| Formula | Case | Functional | Remark | Segregation energy from the same sort of site in bulk TiSi2 (negative if bound) (most stable site) [eV] |
|---|---|---|---|---|
| substitutional Mo on Ti sites at the (131) twin boundary in C54 TiSi2 | areal solute density 1.37 atoms/nm², lattice parameters ordered a < b < c | r2SCAN | not checked against measurements; the solute's site lies off the boundary plane | 0.07 |